Simulation summary

single platinum adatom on bare WC(0001) ending in W / transition-state theory on RPBE with r2SCAN+rVV10's prefactor (remark: the same calculation in r2SCAN+rVV10 missed its lab check on barriers) / per-path rate constant for hopping in the lowest-barrier direction at 25 °C: 140 s⁻¹ / per-path rate constant for hopping in the lowest-barrier direction at 100 °C: 16000 s⁻¹ / per-path rate constant for hopping in the lowest-barrier direction at 250 °C: 3.5e+06 s⁻¹ / per-path rate constant for hopping in the lowest-barrier direction at 400 °C: 6.9e+07 s⁻¹